We ran PBEsol on HSE06 geometries on C at the O position next to Si at the Zr position (C_O–Si_Zr) in baddeleyite (zirconia) (charge +1, spin 1/2, on the O site with 4 Zr at a mean 2.21 Å, about C1 symmetry, nucleus: Zr with 7 O at 2.02 to 2.31 Å, 3.21 Å from the atom with the most spin) (remark: this charge is never the stable one; the isotropic part lacks core polarization) and found that its axial hyperfine parameter b of ⁹¹Zr (defined by A∥ = a + 2b) is -1.63 MHz. When W at the Hf position (W_Hf) in HZO (HfZrO4) (Pc) (polar orthorhombic phase, Hf and Zr in alternate (001) planes, charge -2, spin 1, about C1 symmetry, nucleus: Zr with 7 O at 2.04 to 2.27 Å, 3.42 Å from the atom with the most spin) is calculated with DD-PBE0 on HSE06 geometries (remark: hardly checked against measurements for such a metal; this charge is never the stable one; the isotropic part lacks core polarization), the axial hyperfine parameter b of ⁹¹Zr (defined by A∥ = a + 2b) is 0.46 MHz. When N at the O position next to P at the Si position (N_O–P_Si) in zirconium silicate (ZrSiO4) (I4_1/amd) (charge +1, spin 1/2, about Cs symmetry, nucleus: Zr with 7 O at 2.09 to 2.30 Å and 1 N at 2.26 Å, 2.26 Å from the atom with the most spin) is calculated with HSE06 hybrid DFT (remark: the isotropic part lacks core polarization), the axial hyperfine parameter b of ⁹¹Zr (defined by A∥ = a + 2b) is 0.96 MHz. When Si on La's site next to Zr on La's site in hexagonal La2O3 (P-3m1) (charge +1, spin 1/2, about Cs symmetry, nucleus: Zr with 5 O at 2.04 to 2.45 Å and 1 Si at 3.09 Å, part of the defect and with the most spin) is calculated with DD-PBE0 on HSE06 geometries (remark: hardly checked against measurements for such a metal; this charge is never the stable one; the orbital term is left out, and may be large; the isotropic part lacks core polarization), the axial hyperfine parameter b of ⁹¹Zr (defined by A∥ = a + 2b) is -4.04 MHz. When Be at the Al position next to Zr at the Al position (Be_Al–Zr_Al) in 2H-aluminum nitride (charge +1, spin 1/2, about C1 symmetry, nucleus: Zr with 5 N at 2.02 to 2.90 Å, part of the defect, 3.79 Å from the atom with the most spin) is calculated with HSE06 hybrid DFT (remark: the isotropic part lacks core polarization), the axial hyperfine parameter b of ⁹¹Zr (defined by A∥ = a + 2b) is -0.20 MHz. We ran PBEsol on HSE06 geometries on F at the O position next to Zr at the Hf position (F_O–Zr_Hf) in monoclinic hafnium oxide (P2_1/c) (charge 0, spin 1/2, on the O site with 3 Hf at a mean 2.08 Å, about C1 symmetry, nucleus: Zr with 6 O at 2.13 to 2.27 Å and 1 F at 2.22 Å, part of the defect and with the most spin) (remark: hardly checked against measurements for such a metal; the orbital term is left out, and may be large; the isotropic part lacks core polarization) and found that its axial hyperfine parameter b of ⁹¹Zr (defined by A∥ = a + 2b) is -13.3 MHz.